Task: estimate the hybrid DFT (HSE06) result for SnAs4Se7 (P-3m1) (-1.2% uniaxial strain along [11-20]).
Answer: calculated VBM–CBM gap 0.49 eV

Task: estimate the DD-r2SCANH result for AgBiF6Rb2 (Fm-3m) (keeping the Rb2AgYF6 lattice).
Answer: calculated VBM–CBM gap 5.90 eV

Q: What does DFT (PBEsol) give for CsGeI6Sb (P312) (remark: doubtful)?
A: The directional harmonic mean hole mass ⟨1/m_h*⟩⁻¹ is 4.078 m0.

Q: What does TM give for Hg2MgSe3 (Cc)?
A: The formation energy from the elements is -0.49 eV atom⁻¹.